DFT results

| compound | symmetry | system | method | remark | result |
|---|---|---|---|---|---|
| Al4InP2Sb3 | R3m, #160 | - | r²SCAN | doubtful: the gap is so narrow that the bands may be crossed or inverted | calculated lowest direct bandgap 0.082 eV |
| FeGa2AsS3 | Cm, #8 | - | GGA-PBEsol | not the ground state | magnetic moment 0.54 μB per atom |
| Pd2Co2Sr3BaN2 | Fmmm, #69 | biaxial ε∥ = -0.5%, (010) plane | PET-MAD-S 1.6 (machine-learned potential) | - | frequency of the lowest Γ-point optical mode (negative values denote imaginary frequencies) -44.91 1/cm |
| Ag2CdSiS2Te2 | Fmm2 | - | r²SCAN | - | E_form -0.36 eV per atom |